{"compound": "monoclinic zirconium(IV) oxide", "system": "interstitial Zr, charge-state-specific ground-state geometry", "method": "r2SCAN meta-GGA", "remark": "not checked against measurements", "lowest principal value of the elastic dipole (positive if it expands the crystal) (charge +2, Fermi level at the valence band top) [eV]": 8.7, "middle principal value of the elastic dipole (positive if it expands the crystal) (charge +2, Fermi level at the valence band top) [eV]": 22.4, "highest principal value of the elastic dipole (positive if it expands the crystal) (charge +2, Fermi level at the valence band top) [eV]": 25.0}
{"compound": "ferroelectric orthorhombic hafnium(IV) oxide", "system": "W dopant on a Hf site, charge-state-specific ground-state geometry", "method": "r2SCAN meta-GGA", "remark": "the supercell may bias an open shell's anisotropy; not checked against measurements", "lowest principal value of the elastic dipole (positive if it expands the crystal) (charge 0) [eV]": -3.8, "middle principal value of the elastic dipole (positive if it expands the crystal) (charge 0) [eV]": -2.7, "highest principal value of the elastic dipole (positive if it expands the crystal) (charge 0) [eV]": -2.6}
{"compound": "wurtzite AlN", "space_group": "P63mc", "system": "Al on N's site, in its lowest form at each charge", "method": "r2SCAN meta-GGA", "remark": "not checked against measurements", "lowest principal value of the elastic dipole (positive if it expands the crystal) (charge +1, Fermi level at the valence band top) [eV]": 21.2, "middle principal value of the elastic dipole (positive if it expands the crystal) (charge +1, Fermi level at the valence band top) [eV]": 21.2, "highest principal value of the elastic dipole (positive if it expands the crystal) (charge +1, Fermi level at the valence band top) [eV]": 28.4}
{"compound": "rock-salt titanium(III) nitride", "system": "N vacancy adjacent to a F dopant on a N site, lowest-energy state along the hop path", "method": "RPBE", "remark": "a rival form or path lies close; not checked against measurements", "lowest principal value of the elastic dipole (positive if it expands the crystal) [eV]": 6.9, "middle principal value of the elastic dipole (positive if it expands the crystal) [eV]": 8.3, "highest principal value of the elastic dipole (positive if it expands the crystal) [eV]": 9.3}
{"compound": "4H-carborundum", "system": "interstitial Ti, charge-state-specific ground-state geometry", "method": "DD-r²SCAN", "remark": "not checked against measurements", "lowest principal value of the elastic dipole (positive if it expands the crystal) (charge +2, Fermi level at the valence band top) [eV]": 8.9, "middle principal value of the elastic dipole (positive if it expands the crystal) (charge +2, Fermi level at the valence band top) [eV]": 23.1, "highest principal value of the elastic dipole (positive if it expands the crystal) (charge +2, Fermi level at the valence band top) [eV]": 23.1}
{"compound": "A-lanthanum sesquioxide", "system": "C dopant on an O site, charge-state-specific ground-state geometry", "method": "DD-r²SCAN", "remark": "the supercell may bias an open shell's anisotropy; not checked against measurements", "lowest principal value of the elastic dipole (positive if it expands the crystal) (charge 0) [eV]": 4.6, "middle principal value of the elastic dipole (positive if it expands the crystal) (charge 0) [eV]": 5.6, "highest principal value of the elastic dipole (positive if it expands the crystal) (charge 0) [eV]": 8.1}
{"compound": "CaF2-type nickel disilicide", "system": "Si vacancy adjacent to a P dopant on a Si site, lowest-energy state along the hop path", "method": "DFT (PBEsol)", "remark": "not checked against measurements", "lowest principal value of the elastic dipole (positive if it expands the crystal) [eV]": -10.3, "middle principal value of the elastic dipole (positive if it expands the crystal) [eV]": -9.4, "highest principal value of the elastic dipole (positive if it expands the crystal) [eV]": -8.4}
{"compound": "hexagonal gallium mononitride", "system": "Au dopant on a Ga site, charge-state-specific ground-state geometry", "method": "HSE06 hybrid DFT", "remark": "not checked against measurements", "lowest principal value of the elastic dipole (positive if it expands the crystal) (charge -1, Fermi level at the valence band top) [eV]": 9.0, "middle principal value of the elastic dipole (positive if it expands the crystal) (charge -1, Fermi level at the valence band top) [eV]": 11.3, "highest principal value of the elastic dipole (positive if it expands the crystal) (charge -1, Fermi level at the valence band top) [eV]": 11.3}